DFT results

* MgMnTe<sub>2</sub> (magnesium manganese telluride) in P-3m1, no. 164: DFT (PBE) (remark: not the ground state) highest spin moment of any atom 4.265 μB